Simulation summary

* B2 MgY in Pm-3m, No. 221: DFT-PBE density of states within about 0.2 eV of the Fermi level 1.254 states/eV per atom, mean Fermi velocity 2.971 10⁵ m/s
* B11 AgZr: LDA (VWN) density of states within about 0.2 eV of the Fermi level 0.564 states/eV per atom, mean Fermi velocity 4.790 10⁵ m/s